acetone adsorbed on TiN(111), with a full layer of O in the places of the next N, coverage 1.08 per nm², intact by r2SCAN+rVV10 (remark: an idealized termination; a bond of the surface opens) => shortest bond from adsorbate O to surface Ti 1.96 Å, largest change in C-O bond length on adsorption 0.048 Å, largest change in C-C bond length on adsorption -0.032 Å